Simulation summary

crystal, symmetry, theory, remark, enthalpy of mixing ΔH_mix from the I-42d end members MgZnTe2 and CdZnTe2 [meV per atom]
tetragonal Cd1 Mg1 Te4 Zn2, I-4, SCAN, doubtful: it includes the strain energy of another functional's geometry, 0.134